Calculated properties

Task: estimate the DFT-r2SCAN result for Cu2PtNi6 in C2/m.
Answer: electronic density of states N(E_F) with SO coupling 1.00 per eV per atom and cohesive energy with SOC 4.48 eV per atom

Task: estimate the DFT-r2SCAN result for Al2GaRh2FeHf3 in Imm2.
Answer: electronic density of states N(E_F) with SO coupling 0.41 per eV per atom